{"formula": "Cs2RbMnO4", "sg": "Imm2", "case": "(100) surface, 9.4 Å film", "xc": "GGA-PBEsol", "IP [eV]": 2.66}
{"formula": "BaCa3Pd", "sg": "Pm-3m, #221", "case": "neutral B interstitial defect, 40-atom cell", "xc": "vdW-DF-cx", "N(E) within ~0.4 eV of E_F [states/eV per atom]": 0.888}